First-principles data

With r2SCAN+SOC, we obtain for the (100) surface of Hf5CN4 [C2/m] (13.9 Å film) (remark: doubtful: it includes the strain energy of another functional's geometry) a surface energy of 2.58 J/m2.
Calculations on the Mg₃Zr₄ (0001) surface [P6₃/m, hexagonal] (7.5 Å thick film) with HSE06 yield a calculated band gap of 0.00 eV.
Calculations on Co₄Fe₃Ni [P-4m2, tetragonal] with HSE12s yield a calculated band gap of 0.00 eV.
With LDA, we obtain for AgAuBa₂Mg₄Si₂ [Amm2, orthorhombic] an energy of formation of -0.45 eV/atom.
Calculations on IrS₄Sn [P2/m, monoclinic] with r2SCAN+D3(BJ) yield a density of states within about 0.2 eV of the Fermi level of 0.442 states/eV per atom.
With r2SCAN+D3(BJ), we obtain for chlorine incorporated on the selenium sublattice (Cl_Se) (site 3 of 5) in HfSSe₅Zr₂ [P3m1, trigonal] (1 out of 20) a substitution energy of -0.33 eV.
With PBEsol, we obtain for Ag₄As₃SbSe₈ [R-3m, rhombohedral] (remark: doubtful: the cell and its end members may not have kept one structure) an energy of mixing from SbAgSe2 and AsAgSe2 in the R-3m structure of 7.247 meV/atom.
With AM05, we obtain for the Pt₃Rh₂ (101) surface [I4/mmm, tetragonal] (8.1 Å thick film) a work function of 4.79 eV.
Calculations on the Ge₂MnRhSr (100) surface [I-4m2, tetragonal] (8.2 Å thick film) with PBEsol yield a calculated band gap of 0.00 eV.
Calculations on the CMoTi (110) surface [I4₁md, tetragonal] (4.5 Å thick film) with HSE06 yield a density of states within about 0.2 eV of the Fermi level of 0.357 states/eV per atom.
With rev-vdW-DF2, we obtain for the CSiV₃ (001) surface [Pnma, orthorhombic] (16.7 Å thick film) a density of states within about 0.2 eV of the Fermi level of 0.751 states/eV per atom.
Calculations on the GeHfTa (001) surface [P4/nmm, tetragonal] (7.4 Å thick film) with r2SCAN yield a surface energy of 2.27 J/m2.
With MGGAC, we obtain for a neutral vacancy on the copper sublattice (V_Cu) in Cu₃PS₄ [P-43m, cubic] (cell size N_atoms = 32) a density of states within about 0.4 eV of the Fermi level of 0.381 states/eV per atom.
Calculations on Y4Hf3 [I4/mmm] with HSE06 yield a calculated band gap of 0.00 eV.
Calculations on Mn₂O₆Ti [P-31m, trigonal] with PBEsol (remark: not the ground state) yield a hole mass (harmonic mean over directions) of 1.228 m_e and a largest spin moment on one atom of 2.636 μB.
With rVV10, we obtain for a free-standing 2D crystal of AsMnSe₄ [C2/m, monoclinic] (1 monolayer) a net moment of 0.38 μB/atom.
Calculations on Al substituting for Ti in C15 TiCo2 [Fd-3m] (1 in 8) with HSE06 yield a density of states within about 0.4 eV of the Fermi level of 0.819 states/eV per atom.
Calculations on hafnium incorporated on the titanium sublattice (Hf_Ti) in Al₅RuTi [P4/mmm, tetragonal] (1 out of 4) with r2SCAN-L (remark: doubtful: it includes the strain energy of another functional's geometry) yield a substitution energy of -0.08 eV.
With r2SCAN+rVV10, we obtain for tin incorporated on the indium sublattice (Sn_In) in BiGe₂InTe₅ [P3m1, trigonal] (1 out of 4) a density of states within about 0.4 eV of the Fermi level of 0.241 states/eV per atom.
With PBEsol, we obtain for CuGe₂P₃ [Imm2, orthorhombic] a density of states within about 0.2 eV of the Fermi level of 0.083 states/eV per atom, a shear modulus (Hill average) of 51.75 GPa, a Young's modulus (Hill average) of 129.9 GPa, a Poisson's ratio (Hill average) of 0.256, a longitudinal speed of sound in a polycrystal of 5.987 km/s and a transverse speed of sound in a polycrystal of 3.430 km/s.
Calculations on the (11-20) surface of Sc4IrCoNi2 [R-3m] (4.4 Å film) with PBEsol yield a density of states within about 0.2 eV of the Fermi level of 0.765 states/eV per atom.
Calculations on Y3Ni8Ga [Cm] with LDA yield a density of states within about 0.4 eV of the Fermi level of 0.783 states/eV per atom.
With r2SCAN+rVV10, we obtain for manganese incorporated on the chromium sublattice (Mn_Cr) in CrO₄Sc [Cmcm, orthorhombic] (1 out of 6) a density of states within about 0.4 eV of the Fermi level of 0.276 states/eV per atom, a spin polarisation near the Fermi level of 99.91 %, a net spin moment of the cell of 7 μB and a largest spin moment on one atom of 1.506 μB.
Calculations on CuC₄N₂H₄Cl₂ [C2/m, monoclinic] with r2SCAN+D3(BJ)-ATM (remark: doubtful) yield a mean electron mass of 3.06 m_e.
Calculations on a neutral Ge-on-Sn antisite in HfSn2GeO8 [Immm] (24-atom cell, from the pure elements) with r2SCAN yield a defect formation energy of 0.64 eV.
Calculations on Pb substituting for Ga (site 1 of 2) in MnGa2S2Se2 [C2] (1 in 10) with B3LYP (remark: doubtful) yield a calculated widest gap near the Fermi level of 1.301 eV.
Calculations on titanium incorporated on the yttrium sublattice (Ti_Y) in Fe₄Si₄Y₃ [I-42m, tetragonal] (1 out of 9) with r2SCAN yield a density of states within about 0.4 eV of the Fermi level of 0.777 states/eV per atom.
With HSE06, we obtain for neutral antisite molybdenum on the tungsten sublattice (Mo_W) (next to 7 Mo and 1 W) in ordered W₀.₁₈₇₅Mo₀.₈₁₂₅ [Amm2, orthorhombic] (Mo-rich limit, 32-atom supercell) (remark: doubtful: it includes the strain energy of another functional's geometry) a defect formation energy of 0.05 eV.
Calculations on the wurtzite-derived Mg₂N₃Sb (110) surface (10.2 Å thick film) with PBEsol yield an ionization energy of 5.50 eV.
With r2SCAN+rVV10, we obtain for a neutral Rh vacancy in Ti2Ir3Rh3 [P-6m2] (24-atom cell, from the pure elements) a defect formation energy of 2.55 eV.
Calculations on a neutral vacancy on the platinum sublattice (V_Pt) (next to 2 Hf, 8 Pt and 2 Sc) in HfPt₆Sc [P4/mmm, tetragonal] (cell size N_atoms = 32) with HSE06 yield a density of states within about 0.4 eV of the Fermi level of 0.317 states/eV per atom.
With HISS, we obtain for a (100)-oriented film of Ba₂S₃Sr (~11 Å thick ({110} of the parent cubic lattice), outermost Ba replaced by Ra) an electron affinity of 1.42 eV.